formula & symmetry & method & remark & energy of formation [eV/atom] \\
\hline
C₄H₃ClN₂ & P2₁/c & PBEsol+D3(BJ) & doubtful: it includes the strain energy of another functional's geometry & -0.02 \\
AgCuHgZrS4 & I-4 & DFT (PBEsol) & - & -0.63 \\